First-principles data

Mo1 Ni1 Ru1(010) surface in #11, 10.6 Å thin film
functional: HSE06 hybrid DFT
near-Fermi-level density of states (DOS, window half-width ≈ 0.2 eV): 0.657 states/eV per atom

t-hafnium oxide(100) surface, 3.6 Å thin film
functional: optB88-vdW
remark: doubtful: the cells may differ in a second way, such as a distortion that only some of them made, so their differences needn't come from the stated change
valence band maximum below the vacuum level: 6.62 eV

Al2 As3 B3 Sb2(010) surface in #44, 5.6 Å thin film
functional: DFT (PBEsol)
remark: doubtful: the cells may differ in a second way, such as a distortion that only some of them made, so their differences needn't come from the stated change
near-Fermi-level density of states (DOS, window half-width ≈ 0.2 eV): 0.296 states/eV per atom

Bi1 O8 Sb1 Sc2 in #65
functional: TM
m_h* (harmonic average over directions): 1.672 mₑ

PbSb2O6-type CaSb2O6 in P-31m
functional: DD-RSH-CAM
theoretical band gap: 6.62 eV
experimental value: band gap 3.6 eV (layered structure)

Ir2 Ni1 Pd1(11-20) surface in #166, 8.1 Å thin film
functional: SOGGA
near-Fermi-level density of states (DOS, window half-width ≈ 0.2 eV): 1.617 states/eV per atom

CuV2O6 in P-1, (110) surface, 6.4 Å film
functional: WC
remark: doubtful: it includes the strain energy of another functional's geometry
surface energy per unit area: 0.53 J m-2

CdTe (cadmium telluride) in #61, (001) facet, 8.0 Å thin film
functional: HSE06 hybrid DFT
surface energy per unit area: 0.23 J m-2

Ni2 Pd1 in #164
functional: PBEsol+DMFT
max. long-lived d moment (PM state): 0.541 μB
maximum short-time (τ = 0) d-shell moment: 1.062 μB
ratio of the quasiparticle effective mass to the band mass: 2.723

Ge4 Ir1 in #152, ruthenium-for-iridium substitution, substituted fraction x = 1/6
functional: MS0
remark: doubtful: it includes the strain energy of another functional's geometry
substitutional energy: 0.36 eV

Ag1 Cu1 S6 in #12, nanosheet, N = 2 layers
functional: HISS
near-Fermi-level density of states (DOS, window half-width ≈ 0.2 eV): 0.258 states/eV per atom

VPt2Se4Te2 in C2/m, neutral Te vacancy, 27-atom cell
functional: optB88-vdW
near-Fermi-level density of states (DOS, window half-width ≈ 0.4 eV): 0.555 states/eV per atom
spin polarisation in the vicinity of the Fermi level: 45.45 %
net spin magnetization integrated over the cell: 4.491 μB
highest spin magnetic moment among all atomic sites: 1.826 μB

In4Al4P3As5 in Cm, Mg substituting for In (site 2 of 4), 1 in 8
functional: HSE06 hybrid DFT
remark: doubtful: the k-mesh, or the interpolation on it, may be too coarse
theoretical largest eigenvalue gap in the neighborhood of the Fermi level: 1.568 eV

CsRbAg2ZrTe4 in P2
functional: RS-DDH
theoretical largest eigenvalue gap in the neighborhood of the Fermi level: 2.470 eV
theoretical E_gap (HOMO-LUMO): 2.470 eV

Cu1 In1 Se3 Sr1 in #11
functional: PET-MAD-S 1.6+D3(BJ) (machine-learned potential)
volume per atom: 23.9 Å³/atom

ScPt2Si in Cmcm
functional: rSCAN
near-Fermi-level density of states (DOS, window half-width ≈ 0.4 eV): 0.281 states/eV per atom